Compound	Space group	Theory	Remark	Mixing enthalpy with respect to Cc MgCd2Te3 and Cc MgCd2Se3 [meV/atom]
Mg2Cd4Te3Se3	P1	r2SCAN0	doubtful: it includes the strain energy of another functional's geometry	11.3